Relaxed structures from a DFT study of these cases:
- an O vacancy with added 2 H near the interface of amorphous HfO2 on amorphous SiO2
- an O vacancy near the interface of amorphous HfO2 on amorphous SiO2

They can include metastable forms and reference structures, such as a clean host or a free molecule. Learned potentials proposed many of the starting structures, and made any amorphous part.

A periodic cell (H2Hf40O149Si35), relaxed in r2SCAN:
226
Lattice="11 0 0 0 11 0 0 0 24.3671" pbc="T T T"
O 7.006 3.67 0.07
Si 7.974 2.363 0.184
Hf 8.006 7.353 0.157
Hf 3.296 10.752 0.228
O 1.159 3.259 0.572
O 0.785 8.707 0.592
O 7.006 1.249 0.927
Hf 4.306 7.583 0.9
O 9.283 2.796 1.083
Hf 10.566 4.617 1.161
O 6.215 8.028 1.21
O 1.611 0.253 1.287
O 9.016 8.704 1.413
Hf 10.796 10.378 1.388
O 8.686 5.829 1.5
Hf 7.248 10.09 1.484
O 3.962 0.894 1.872
O 3.455 9.287 1.865
O 8.995 0.139 1.991
Hf 2.201 2.096 2.072
O 0.628 5.868 2.296
O 4.143 3.38 2.518
O 3.417 6.708 2.481
Hf 5.63 1.956 2.694
O 0.145 1.407 2.926
O 5.817 10.796 2.929
O 7.354 3.01 2.978
O 0.174 9.127 3.021
Hf 9.22 1.882 3.113
O 9.794 4.122 3.235
Hf 7.875 4.968 3.22
Hf 1.602 7.624 3.233
O 7.517 9.131 3.309
O 1.507 3.466 3.413
Hf 9.308 8.272 3.432
Hf 3.708 10.457 3.502
O 5.955 5.502 3.627
Hf 3.987 5.083 3.671
O 2.526 1.008 3.928
Hf 0.369 4.979 4.344
O 8.32 6.657 4.344
O 8.162 0.589 4.37
O 10.894 7.092 4.425
O 2.74 8.761 4.464
O 5.338 1.692 4.628
O 2.173 5.981 4.6
Hf 6.654 10.102 4.854
Hf 1.101 1.971 5.001
O 9.979 2.324 5.179
O 4.664 10.186 5.228
O 3.868 3.883 5.319
O 9.252 9.081 5.332
O 7.619 4.417 5.446
O 6.132 8.175 5.458
O 4.466 6.29 5.576
O 0.267 0.155 5.692
Hf 6.53 6.22 5.713
O 1.265 3.87 5.827
O 10.162 5.289 6.048
Hf 9.185 0.331 6.086
Hf 4.115 8.373 6.138
Hf 4.432 2.199 6.337
Hf 9.821 7.294 6.252
O 2.41 1.634 6.622
Hf 9.059 3.615 6.577
Hf 2.753 5.155 6.585
O 7.274 10.652 6.703
O 8.028 6.792 7.073
O 0.475 8.039 7.117
O 8.367 1.828 7.163
Hf 0.81 10.078 7.247
O 2.761 9.707 7.372
O 4.855 0.569 7.549
O 3.171 7.019 7.467
O 5.909 2.893 7.575
O 9.789 10.308 7.775
O 3.417 3.679 7.941
O 5.072 8.753 7.907
O 0.001 3.044 8.01
O 1.26 5.511 8.006
O 5.832 5.774 8.076
Hf 6.745 0.999 8.22
Hf 1.823 2.245 8.512
O 8.782 4.244 8.495
O 0.876 0.467 8.701
Hf 1.678 7.415 8.783
Hf 7.793 6.046 8.973
Hf 3.995 10.34 8.966
Hf 5.106 4.01 9.241
Hf 10.823 4.641 9.21
O 9.814 6.529 9.156
Hf 4.895 7.373 9.346
O 3.304 1.255 9.547
O 8.421 1.11 9.645
O 0.431 8.95 9.568
O 6.074 10.473 9.582
O 3.189 8.484 9.693
Hf 10.086 10.818 9.746
O 6.921 7.62 9.798
O 3.794 5.782 9.919
O 5.965 2.211 10.034
O 6.859 4.64 10.201
O 1.385 3.542 10.27
O 1.06 6.258 10.458
Hf 7.976 2.92 10.552
O 9.058 9.271 10.647
Hf 10.404 7.673 10.85
O 9.835 3.734 10.879
Hf 7.027 9.393 10.936
O 3.984 3.636 11.011
O 10.832 0.931 11.152
O 3.904 10.576 11.347
Hf 4.177 1.664 11.43
Hf 2.582 5.07 11.436
O 5.164 8.361 11.351
O 8.932 6.582 11.743
Hf 0.255 2.659 11.887
O 7.352 10.832 12.193
Si 4.229 9.316 12.319
O 2.376 1.935 12.407
O 7.896 2.393 12.4
O 0.387 7.826 12.528
H 7.312 8.055 12.775
O 5.472 1.571 12.896
Si 7.033 1.166 13.045
O 0.989 4.398 12.965
O 3.467 5.933 12.97
Si 8.31 7.02 13.161
O 2.986 8.703 13.175
O 5.258 9.774 13.506
O 1.653 10.795 13.746
Si 1.759 1.38 13.842
O 0.287 2.016 13.796
O 7.665 5.799 13.993
O 5.522 7.271 14.122
Si 10.997 7.576 14.066
O 9.386 7.758 14.126
Si 4.389 6.097 14.281
O 9.609 4.176 14.351
Si 0.208 4.567 14.43
Si 2.14 9.419 14.386
O 7.509 0.936 14.57
O 5.012 4.616 14.553
O 0.366 6.148 14.687
Si 5.816 8.789 14.682
O 0.849 8.632 14.927
O 2.741 1.813 15.023
O 7.343 9.31 15.012
Si 8.328 4.832 15.117
O 7.175 3.847 15.716
O 3.65 6.51 15.691
O 3.046 9.693 15.686
Si 7.728 10.772 15.653
O 0.697 3.898 15.817
Si 5.558 3.909 15.913
H 5.115 8.916 15.908
O 4.939 2.441 16.203
O 9.225 10.884 16.276
O 8.881 5.694 16.378
Si 3.415 1.983 16.479
O 0.344 1.427 16.843
O 6.686 0.041 16.859
Si 0.906 2.958 17.107
O 4.969 4.779 17.166
Si 4.331 6.276 17.155
Si 3.245 10.052 17.24
O 2.51 3.021 17.328
O 3.265 0.647 17.357
O 5.654 7.174 17.41
Si 10.05 0.634 17.452
O 4.667 9.629 17.853
Si 8.968 5.737 17.985
Si 6.104 10.28 18.139
O 9.162 1.753 18.243
O 2.222 9.203 18.157
O 3.262 6.695 18.287
O 0.179 3.427 18.482
O 10.352 6.415 18.464
O 8.724 4.269 18.596
O 7.024 9.032 18.598
O 10.455 10.564 18.597
O 7.851 6.615 18.686
Si 6.546 7.492 18.717
Si 9.688 3.072 19.035
Si 2.611 7.943 19.116
O 6.022 0.311 19.359
O 1.291 7.419 19.81
Si 10.725 7.136 19.863
O 5.812 7.135 20.109
O 9.949 8.538 20.147
Si 9.928 10.151 20.077
O 3.593 8.444 20.319
O 8.443 10.712 20.372
Si 7.032 0.459 20.598
O 9.637 2.896 20.657
O 7.203 2.041 20.796
O 10.438 6.125 21.106
Si 4.661 7.557 21.158
O 10.894 10.839 21.189
Si 8.329 2.839 21.624
O 3.868 6.264 21.719
O 6.309 10.851 21.899
O 7.751 4.301 21.989
O 5.382 8.424 22.342
Si 0.394 0.305 22.646
O 0.943 1.849 22.604
O 0.971 7.513 22.633
O 5.157 4.212 22.672
Si 10.608 6.573 22.658
O 2.542 4.097 22.78
Si 3.826 5.122 22.884
O 8.534 2.045 23.043
Si 6.12 9.714 22.998
O 1.705 10.272 22.979
Si 6.648 4.612 23.148
O 9.359 7.445 23.126
Si 1.921 2.788 23.517
O 6.746 6.138 23.584
Si 1.558 8.665 23.566
O 10.726 5.339 23.713
O 7.488 9.356 23.796
O 10.411 0.002 23.863
O 3.157 8.594 23.856
O 3.055 1.792 24.113
O 5.244 10.32 24.236
O 3.887 5.892 24.296

A periodic cell (H2Hf40O149Si35, charge +1, net moment 1 μB), relaxed in r2SCAN:
226
Lattice="11 0 0 0 11 0 0 0 24.3671" pbc="T T T"
O 7.029 3.683 0.069
Si 7.986 2.363 0.188
Hf 8.05 7.329 0.165
Hf 3.296 10.757 0.211
O 1.226 3.249 0.557
O 0.797 8.728 0.563
O 7.009 1.242 0.91
Hf 4.344 7.618 0.885
O 9.301 2.781 1.088
Hf 10.611 4.586 1.148
O 6.263 7.983 1.248
O 1.623 0.283 1.255
O 9.046 8.706 1.405
Hf 10.807 10.396 1.375
O 8.73 5.795 1.485
Hf 7.254 10.059 1.476
O 3.98 0.88 1.855
O 3.4 9.267 1.872
O 8.996 0.131 2
Hf 2.237 2.104 2.07
O 0.655 5.86 2.267
O 3.465 6.703 2.449
O 4.159 3.374 2.493
Hf 5.65 1.944 2.664
O 0.148 1.389 2.945
O 5.838 10.781 2.911
O 7.37 3.001 2.97
O 0.208 9.142 2.998
Hf 9.223 1.865 3.124
O 9.825 4.098 3.24
Hf 7.92 4.952 3.206
Hf 1.649 7.638 3.182
O 7.547 9.122 3.301
O 1.509 3.457 3.388
Hf 9.353 8.293 3.421
Hf 3.716 10.447 3.491
Hf 4.029 5.088 3.643
O 6.002 5.492 3.627
O 2.537 1.002 3.921
Hf 0.398 4.994 4.31
O 8.364 6.653 4.334
O 8.171 0.592 4.405
O 10.933 7.103 4.392
O 2.75 8.747 4.448
O 5.34 1.679 4.596
O 2.215 5.982 4.556
Hf 6.678 10.084 4.832
Hf 1.091 1.965 4.976
O 9.958 2.3 5.218
O 4.691 10.136 5.187
O 3.858 3.888 5.279
O 9.28 9.089 5.333
O 6.185 8.155 5.45
O 7.661 4.394 5.459
O 4.521 6.255 5.585
O 0.253 0.159 5.703
Hf 6.586 6.212 5.686
O 1.274 3.877 5.795
O 10.189 5.277 6.019
Hf 9.177 0.357 6.14
Hf 4.134 8.327 6.102
Hf 9.836 7.281 6.202
Hf 4.425 2.213 6.285
O 2.408 1.655 6.589
Hf 9.107 3.611 6.605
Hf 2.754 5.157 6.552
O 7.29 10.637 6.696
O 8.09 6.737 7.084
O 0.429 8.017 7.154
Hf 0.789 10.048 7.228
O 8.418 1.823 7.349
O 2.729 9.633 7.299
O 4.803 0.538 7.416
O 3.115 7.014 7.392
O 5.882 2.886 7.553
O 9.825 10.325 7.836
O 3.421 3.732 7.934
O 5.063 8.719 7.862
O 0.04 3.09 7.966
O 1.237 5.535 8.029
Hf 6.649 0.93 8.17
O 5.873 5.797 8.155
Hf 1.836 2.281 8.454
O 8.879 4.265 8.527
O 0.974 0.451 8.692
Hf 1.717 7.434 8.797
Hf 3.873 10.357 8.878
Hf 7.84 6.045 9.004
Hf 5.179 4.035 9.215
Hf 10.866 4.686 9.21
O 3.367 1.32 9.448
O 9.811 6.525 9.379
Hf 5.011 7.445 9.38
O 5.803 10.514 9.509
O 0.513 8.941 9.595
O 8.084 0.418 9.692
O 7.096 7.745 9.741
O 3.252 8.476 9.693
Hf 10.164 10.898 9.753
O 6.074 2.201 10.002
O 3.886 5.831 9.961
O 6.969 4.582 10.209
O 1.347 3.56 10.269
O 9.938 1.843 10.399
Hf 8.039 2.757 10.528
O 1.138 6.293 10.518
Hf 7.226 9.671 10.646
O 9.268 9.371 10.818
O 4.008 3.61 10.94
Hf 10.486 7.742 10.965
O 9.741 4.13 11.154
Hf 4.192 1.638 11.324
O 5.355 8.453 11.277
O 3.813 10.578 11.252
Hf 2.625 5.05 11.373
H 9.512 4.905 11.714
Hf 0.239 2.537 11.791
O 9.082 6.686 12.094
Si 4.292 9.323 12.13
O 2.354 1.818 12.24
O 7.235 10.695 12.288
O 7.865 2.253 12.378
O 0.441 7.989 12.662
O 5.409 1.545 12.86
O 3.065 8.552 12.916
O 0.953 4.19 12.958
O 3.408 5.838 13.002
Si 6.94 1.081 13.056
H 7.39 8.191 13.167
O 0.244 1.561 13.538
Si 8.408 7.186 13.485
O 5.119 9.823 13.463
Si 1.82 1.283 13.7
O 2.147 10.738 13.97
O 9.571 4.13 14.223
Si 0.123 7.603 14.186
Si 2.433 9.213 14.242
Si 4.264 5.996 14.343
O 7.726 5.955 14.3
Si 0.177 4.507 14.377
O 5.27 7.317 14.354
O 9.544 7.898 14.447
O 7.308 0.873 14.623
O 5.059 4.603 14.559
O 0.407 6.083 14.608
Si 5.359 8.874 14.727
O 2.648 2.127 14.786
O 1.224 8.504 15.01
Si 8.376 4.745 15.161
O 3.742 9.181 15.467
O 6.652 9.426 15.516
O 0.622 3.767 15.742
O 7.18 3.77 15.718
O 3.425 6.246 15.73
Si 7.463 10.864 15.848
Si 5.563 3.867 15.918
Si 3.296 1.934 16.247
O 4.837 2.425 16.161
O 9.016 10.814 16.328
O 9.165 5.32 16.446
O 3.046 0.378 16.646
O 0.16 1.347 16.805
Si 3.393 9.876 17.016
Si 0.785 2.849 17.056
O 6.696 0.386 17.171
O 5.046 4.779 17.182
Si 4.162 6.144 17.182
O 2.393 2.763 17.304
O 5.228 7.366 17.389
Si 9.875 0.6 17.478
O 2.366 8.924 17.78
O 4.695 9.888 17.873
Si 8.88 5.687 17.985
O 7.542 6.536 18.074
O 9.051 1.781 18.257
O 3.062 6.386 18.343
Si 6.127 10.41 18.31
O 0.078 3.422 18.402
O 10.105 6.559 18.54
Si 6.398 7.525 18.526
O 6.977 9.045 18.51
O 10.294 10.546 18.636
O 8.646 4.333 18.825
Si 2.562 7.808 18.984
Si 9.625 3.079 19.062
O 5.917 0.224 19.655
O 1.158 7.624 19.68
Si 10.629 7.22 19.907
O 5.866 7.112 19.998
O 3.603 8.349 20.112
Si 9.845 10.184 20.159
O 9.831 8.577 20.295
O 8.368 10.739 20.497
O 9.673 2.848 20.677
Si 6.997 0.528 20.799
O 7.199 2.114 20.829
Si 4.696 7.561 21.036
O 10.492 6.138 21.106
O 10.877 10.894 21.186
Si 8.369 2.87 21.649
O 3.927 6.289 21.669
O 7.833 4.344 22.019
O 6.33 0.036 22.171
O 5.391 8.54 22.15
Si 0.407 0.336 22.642
O 0.979 1.871 22.591
O 5.207 4.24 22.641
O 1.028 7.498 22.618
Si 10.671 6.551 22.669
O 2.6 4.114 22.765
Si 3.878 5.153 22.85
O 1.707 10.283 22.949
Si 6.121 9.703 23.026
O 8.559 2.052 23.051
Si 6.689 4.636 23.147
O 9.425 7.412 23.158
Si 1.984 2.794 23.491
Si 1.58 8.676 23.543
O 6.762 6.169 23.563
O 10.793 5.299 23.698
O 3.179 8.619 23.826
O 7.496 9.291 23.776
O 10.424 0.035 23.859
O 3.119 1.773 24.05
O 3.934 5.944 24.251
O 5.249 10.157 24.338

A periodic cell (H2Hf40O149Si35, charge +1, net moment 1 μB), relaxed in r2SCAN:
226
Lattice="11 0 0 0 11 0 0 0 24.3671" pbc="T T T"
O 7.022 3.699 0.088
Hf 8.034 7.357 0.133
Si 7.977 2.376 0.184
Hf 3.303 10.755 0.212
O 0.794 8.719 0.543
O 1.206 3.267 0.56
O 7.008 1.255 0.921
Hf 4.335 7.6 0.894
O 9.299 2.803 1.071
Hf 10.606 4.613 1.127
O 6.248 8.01 1.232
O 1.63 0.258 1.271
Hf 10.812 10.378 1.349
O 9.04 8.715 1.385
O 8.726 5.823 1.457
Hf 7.253 10.079 1.466
O 3.977 0.88 1.86
O 3.408 9.259 1.877
O 9.014 0.142 1.965
Hf 2.229 2.1 2.056
O 0.656 5.87 2.271
O 4.164 3.366 2.507
O 3.45 6.698 2.472
Hf 5.649 1.943 2.677
O 0.175 1.433 2.91
O 5.82 10.78 2.912
O 7.372 3.002 2.958
O 0.203 9.127 2.984
Hf 9.241 1.877 3.081
Hf 7.901 4.955 3.149
O 9.816 4.124 3.215
Hf 1.639 7.634 3.196
O 7.548 9.139 3.29
O 1.547 3.478 3.405
Hf 9.337 8.275 3.384
Hf 3.709 10.448 3.488
O 5.976 5.488 3.593
Hf 3.996 5.072 3.656
O 2.552 1.013 3.921
O 8.169 0.59 4.343
Hf 0.389 4.989 4.31
O 8.335 6.651 4.287
O 10.918 7.099 4.391
O 2.73 8.754 4.475
O 5.362 1.674 4.619
O 2.195 5.976 4.591
Hf 6.66 10.104 4.82
Hf 1.111 1.976 4.968
O 9.99 2.309 5.155
O 4.67 10.161 5.207
O 3.86 3.87 5.316
O 9.28 9.081 5.292
O 7.632 4.403 5.41
O 6.154 8.172 5.416
O 0.277 0.147 5.627
Hf 6.559 6.222 5.609
O 4.5 6.267 5.555
O 1.252 3.866 5.824
Hf 9.196 0.331 6.047
O 10.175 5.289 6.007
Hf 4.131 8.339 6.107
Hf 9.829 7.295 6.187
Hf 4.428 2.178 6.306
Hf 9.072 3.611 6.521
O 2.403 1.615 6.61
Hf 2.739 5.125 6.576
O 7.293 10.637 6.674
O 8.051 6.752 7.03
O 8.377 1.822 7.135
O 0.445 8.012 7.15
Hf 0.837 10.055 7.15
O 2.775 9.661 7.338
O 3.151 6.987 7.429
O 4.853 0.544 7.505
O 5.895 2.87 7.566
O 9.823 10.28 7.723
O 5.086 8.696 7.88
O 0.014 2.997 8.043
O 3.396 3.655 7.95
O 1.228 5.497 8.045
O 5.789 5.726 8.107
Hf 6.749 0.979 8.165
O 8.817 4.218 8.444
Hf 1.826 2.204 8.501
O 0.911 0.391 8.649
Hf 1.707 7.391 8.787
Hf 7.758 5.962 8.895
Hf 4.008 10.309 8.92
Hf 5.099 3.972 9.232
Hf 10.813 4.598 9.237
Hf 4.919 7.333 9.333
O 9.707 6.425 9.408
O 3.302 1.201 9.54
O 6.075 10.447 9.501
O 8.405 1.035 9.616
O 0.448 8.898 9.616
O 3.218 8.467 9.677
Hf 10.115 10.781 9.678
O 6.972 7.56 9.774
O 3.768 5.776 9.929
O 5.959 2.164 10.033
O 6.891 4.568 10.192
O 1.361 3.533 10.296
O 1.069 6.285 10.515
Hf 7.959 2.821 10.564
O 9.079 9.234 10.601
Hf 7.067 9.384 10.827
O 9.779 3.747 10.946
Hf 10.442 7.695 10.866
O 3.987 3.606 10.998
O 10.807 0.954 11.056
O 5.228 8.284 11.304
O 4.013 10.53 11.332
Hf 4.175 1.625 11.405
Hf 2.576 5.032 11.428
Hf 0.239 2.621 11.912
H 9.117 5.518 12.205
O 9.01 6.484 12.179
O 7.339 10.748 12.195
O 2.349 1.89 12.337
Si 4.304 9.241 12.265
O 7.859 2.299 12.416
H 7.493 8.114 12.491
O 0.272 8.012 12.587
O 5.432 1.48 12.901
O 0.948 4.379 12.973
O 3.418 5.84 13.024
O 3.006 8.656 13.037
Si 6.986 1.07 13.056
Si 8.207 7.22 13.524
O 5.371 9.576 13.484
Si 1.828 1.405 13.834
O 0.294 1.87 13.764
O 1.987 10.83 13.946
Si 10.969 7.716 14.133
O 9.567 4.154 14.236
O 7.664 5.895 14.279
O 9.367 8.028 14.321
Si 0.158 4.617 14.41
Si 4.225 5.942 14.407
Si 6.171 8.531 14.422
Si 2.331 9.334 14.365
O 5.278 7.201 14.46
O 7.393 0.837 14.601
O 4.985 4.523 14.624
O 0.22 6.212 14.611
O 2.761 2.149 14.9
O 0.99 8.652 14.949
Si 8.357 4.728 15.187
O 6.984 9.374 15.537
O 3.414 9.325 15.563
O 7.17 3.768 15.757
O 0.663 3.95 15.785
O 3.378 6.22 15.778
Si 7.634 10.872 15.851
Si 5.553 3.864 16.002
O 4.889 2.418 16.332
O 9.193 10.938 16.293
Si 3.325 1.997 16.406
O 9.134 5.363 16.445
O 0.256 1.512 16.845
O 2.977 0.518 16.93
Si 0.841 3.026 17.101
Si 3.326 9.958 17.051
O 6.843 0.358 17.164
O 5.053 4.824 17.23
Si 4.144 6.182 17.222
O 2.444 2.976 17.354
O 5.224 7.38 17.439
Si 9.986 0.716 17.484
O 4.743 9.915 17.732
Si 8.886 5.741 17.992
O 2.35 9.054 17.958
O 7.558 6.594 18.087
O 9.121 1.869 18.26
Si 6.136 10.42 18.259
O 0.103 3.568 18.446
O 3.047 6.451 18.379
O 10.136 6.603 18.511
Si 6.387 7.542 18.565
O 6.957 9.059 18.581
O 10.371 10.636 18.629
O 8.653 4.399 18.852
Si 9.656 3.165 19.087
Si 2.57 7.87 19.052
O 5.914 0.278 19.585
O 1.178 7.628 19.764
Si 10.634 7.259 19.893
O 5.882 7.09 20.041
Si 9.867 10.234 20.121
O 3.633 8.375 20.181
O 9.832 8.625 20.241
O 8.389 10.8 20.438
Si 6.996 0.554 20.733
O 9.679 2.899 20.698
O 7.195 2.141 20.814
O 10.447 6.175 21.089
Si 4.717 7.556 21.073
O 10.889 10.905 21.184
Si 8.359 2.887 21.646
O 3.933 6.29 21.704
O 7.82 4.357 22.035
O 6.34 0.025 22.102
O 5.415 8.522 22.199
Si 0.421 0.341 22.632
O 0.987 1.877 22.59
Si 10.659 6.574 22.648
O 1.029 7.501 22.607
O 5.196 4.226 22.664
O 2.589 4.117 22.768
Si 3.872 5.147 22.867
O 1.723 10.287 22.948
O 8.536 2.059 23.048
Si 6.129 9.732 23.01
O 9.421 7.444 23.146
Si 6.676 4.641 23.158
Si 1.972 2.806 23.5
Si 1.589 8.675 23.529
O 6.74 6.176 23.573
O 10.781 5.322 23.68
O 10.436 0.043 23.848
O 3.186 8.614 23.835
O 7.501 9.331 23.778
O 3.095 1.792 24.095
O 3.918 5.92 24.281
O 5.258 10.223 24.311

A periodic cell (H2Hf40O149Si35, charge +1, net moment 1 μB), relaxed in r2SCAN:
226
Lattice="11 0 0 0 11 0 0 0 24.3671" pbc="T T T"
O 7.002 3.713 0.051
Hf 7.991 7.387 0.098
Si 7.961 2.403 0.174
Hf 3.261 10.779 0.25
O 0.78 8.689 0.522
O 1.139 3.309 0.562
O 7.006 1.292 0.946
Hf 4.292 7.598 0.914
O 9.273 2.849 1.065
Hf 10.558 4.67 1.147
O 6.202 8.036 1.187
O 1.547 0.287 1.295
Hf 10.764 10.328 1.257
O 9.021 8.749 1.355
O 8.66 5.891 1.484
Hf 7.248 10.137 1.463
O 3.937 0.915 1.879
O 3.384 9.298 1.894
O 9.04 0.184 1.95
Hf 2.192 2.156 2.062
O 0.603 5.942 2.289
O 4.162 3.399 2.505
O 3.402 6.726 2.504
Hf 5.635 1.983 2.691
O 5.802 10.819 2.919
O 0.188 1.644 2.96
O 7.353 3.052 2.977
O 0.161 9.158 2.955
Hf 9.224 1.939 3.072
O 9.78 4.189 3.222
Hf 7.843 5.021 3.194
Hf 1.603 7.689 3.209
O 7.515 9.157 3.257
O 1.638 3.621 3.416
Hf 9.303 8.294 3.364
Hf 3.684 10.508 3.5
Hf 3.905 5.07 3.682
O 5.907 5.497 3.663
O 2.53 1.077 3.935
O 8.141 0.628 4.314
Hf 0.345 5.064 4.322
O 8.306 6.694 4.318
O 10.89 7.171 4.411
O 2.66 8.843 4.5
O 5.317 1.722 4.627
O 2.139 6.052 4.64
Hf 6.654 10.102 4.821
Hf 1.081 2.06 4.957
O 9.942 2.376 5.175
O 4.661 10.194 5.206
O 9.219 9.134 5.263
O 3.814 3.916 5.372
O 6.111 8.182 5.413
O 0.234 0.221 5.546
O 7.595 4.458 5.456
O 4.407 6.328 5.588
Hf 6.471 6.232 5.692
O 1.191 3.927 5.842
Hf 9.154 0.417 6.031
O 10.126 5.365 6.007
Hf 4.07 8.393 6.102
Hf 9.778 7.373 6.187
Hf 4.389 2.197 6.317
Hf 9.05 3.675 6.549
O 2.361 1.645 6.62
Hf 2.678 5.187 6.616
O 7.27 10.683 6.67
O 8.312 1.89 7.132
O 8.032 6.832 7.078
Hf 0.839 10.139 7.055
O 0.378 8.109 7.202
O 2.75 9.689 7.35
O 4.827 0.568 7.539
O 3.148 7.02 7.545
O 5.835 2.884 7.587
O 9.846 10.364 7.664
O 5.059 8.772 7.833
O 3.321 3.698 7.983
O 1.126 5.605 8.043
O 5.76 5.742 7.985
O 10.993 3.047 8.101
Hf 6.721 0.99 8.2
Hf 1.8 2.237 8.527
O 8.801 4.311 8.469
O 0.924 0.401 8.613
Hf 7.69 6.024 8.919
Hf 1.602 7.479 8.871
Hf 4.004 10.335 8.948
Hf 4.8 7.301 9.158
Hf 5.039 3.958 9.261
Hf 10.787 4.662 9.307
O 8.415 1.147 9.593
O 3.275 1.221 9.58
O 6.069 10.413 9.578
Hf 10.114 10.891 9.62
O 9.56 6.438 9.672
O 3.206 8.497 9.702
O 6.754 7.568 9.774
O 0.373 8.922 9.789
O 5.928 2.182 10.04
O 3.774 5.752 9.955
O 6.805 4.618 10.16
O 1.335 3.549 10.332
O 8.987 9.377 10.353
Hf 7.935 2.903 10.537
O 1.015 6.295 10.516
O 9.778 3.724 10.939
Hf 7.109 9.334 10.927
O 3.932 3.596 11.034
Hf 10.225 7.8 10.998
O 10.866 0.939 11.076
Hf 2.51 5.051 11.435
O 3.994 10.51 11.351
Hf 4.131 1.636 11.458
O 5.086 8.176 11.521
Hf 0.204 2.63 11.936
H 5.335 7.484 12.209
O 8.288 7.775 12.174
O 7.338 10.764 12.226
O 2.333 1.827 12.437
O 7.865 2.34 12.364
Si 4.201 9.324 12.407
O 0.128 7.657 12.711
O 5.447 1.51 12.897
Si 7.011 1.127 13.044
O 0.961 4.344 13.013
O 3.343 5.852 13.018
O 2.916 8.705 13.148
O 5.285 9.681 13.56
O 0.248 1.958 13.827
O 5.45 7.145 13.802
Si 8.147 7.407 13.755
Si 1.718 1.312 13.889
O 1.551 10.726 13.867
O 7.825 5.845 14.041
Si 4.36 5.989 14.252
Si 10.98 7.496 14.304
O 9.626 4.074 14.419
Si 2.164 9.372 14.443
Si 0.22 4.472 14.502
O 5.01 4.525 14.511
O 7.496 1.029 14.579
O 9.432 7.845 14.625
Si 6.018 8.618 14.586
O 0.345 6.041 14.833
O 2.737 1.754 15.035
O 7.388 9.469 15.044
O 0.983 8.495 15.055
Si 8.374 4.793 15.161
O 3.22 9.649 15.616
O 7.19 3.813 15.679
O 3.785 6.494 15.696
Si 7.789 10.91 15.687
H 5.358 8.454 15.842
O 0.749 3.794 15.865
Si 5.578 3.83 15.873
O 4.987 2.352 16.14
O 9.315 0.003 16.216
O 8.884 5.635 16.444
Si 3.469 1.911 16.468
O 0.469 1.363 16.932
O 6.831 0.13 16.966
O 4.993 4.681 17.134
Si 1.006 2.901 17.178
Si 4.418 6.197 17.177
Si 3.385 9.984 17.182
O 3.357 0.572 17.344
O 2.613 2.962 17.352
Si 10.129 0.612 17.474
O 5.758 7.036 17.496
O 4.83 9.552 17.714
Si 9.034 5.692 18.044
O 2.348 9.129 18.068
Si 6.216 10.233 18.14
O 9.277 1.719 18.312
O 3.324 6.615 18.285
O 10.427 6.395 18.451
O 0.295 3.387 18.555
O 8.828 4.22 18.647
O 7.142 8.972 18.553
O 10.435 10.453 18.556
O 7.944 6.554 18.806
Si 6.647 7.446 18.776
Si 9.799 3.038 19.101
Si 2.683 7.894 19.074
O 6.028 0.175 19.42
O 1.352 7.421 19.781
Si 10.79 7.118 19.853
Si 9.95 10.109 20.067
O 5.907 7.163 20.18
O 10.003 8.503 20.18
O 3.664 8.438 20.257
O 8.465 10.649 20.416
Si 7.065 0.431 20.618
O 7.274 2.018 20.723
O 9.71 2.877 20.722
O 10.49 6.102 21.09
O 10.955 10.861 21.109
Si 4.703 7.587 21.163
Si 8.348 2.825 21.611
O 3.889 6.309 21.733
O 7.749 4.284 21.951
O 6.332 10.943 21.965
O 5.369 8.498 22.343
Si 0.423 0.326 22.576
O 0.964 1.872 22.584
Si 10.626 6.599 22.629
O 0.998 7.531 22.576
O 5.155 4.231 22.652
O 2.545 4.132 22.783
Si 3.836 5.151 22.882
O 8.504 2.043 23.043
Si 6.097 9.776 23.018
O 1.73 10.296 22.952
Si 6.653 4.628 23.104
O 9.375 7.477 23.091
Si 1.912 2.827 23.513
O 6.766 6.164 23.507
Si 1.585 8.677 23.511
O 10.732 5.387 23.71
O 7.471 9.398 23.8
O 10.403 10.995 23.757
O 3.169 8.619 23.861
O 3.028 1.832 24.152
O 3.908 5.912 24.303
O 5.223 10.36 24.272
